DFT results

compound & case & theory & remark & initial-state As 3d core-level binding-energy shift relative to the perfect crystal, averaged over 4 atoms 3.7 Å from the defect center [eV] & initial-state As 3d core-level binding-energy shift relative to the perfect crystal, averaged over 8 atoms 4.0 Å from the defect center [eV] \\
\hline
AlAs (aluminum arsenide) & V_As center, defect charge of -1 & r2SCAN meta-GGA & such values missed their lab check & -0.20 & -0.38 \\